Computed values

YSb3Te6 (R3m); r2SCAN with spin-orbit coupling; band gap by r2SCAN with spin-orbit coupling: 0.10 eV
MgTa2N3 (P63/mcm); r2SCAN with spin-orbit coupling; band gap by r2SCAN with spin-orbit coupling: 0.00 eV
Sc2InC MAX phase; r2SCAN with spin-orbit coupling; band gap by r2SCAN with spin-orbit coupling: 0.00 eV
Sb2Se2S (R-3m); r2SCAN with spin-orbit coupling; band gap by r2SCAN with spin-orbit coupling: 0.08 eV
MgNb2N3 (P63/mcm); r2SCAN with spin-orbit coupling; band gap by r2SCAN with spin-orbit coupling: 0.00 eV
In2PbSe (I-42d); r2SCAN with spin-orbit coupling; band gap by r2SCAN with spin-orbit coupling: 0.00 eV
InSbTe3 (R3m); r2SCAN with spin-orbit coupling; band gap by r2SCAN with spin-orbit coupling: 0.00 eV